amorphous form of InGaZnO4, In atom (with a share of the trapped electrons; neighbours O at 2.32, 2.37 and 2.51 Å; nearest metal Zn at 3.05 Å; 3.56 Å from the defect) at interstitial H (charge -1; as a hydroxyl; nearest metals Ga at 2.4 Å, In at 2.6 Å, Ga at 2.7 Å, Zn at 2.8 Å and In at 3.3 Å) by LAK ΔSCF on r2SCAN geometries (remark: not checked against measurements; a learned potential made the glass; it may ionize in a larger cell; metals trap two of the electrons, and in HSE06 such forms are almost never as stable as charge +1; without the cell's charged background, about 0.2 eV higher per unit of positive charge) => ΔEB(In 3d) with respect to the pristine-film In average -0.24 eV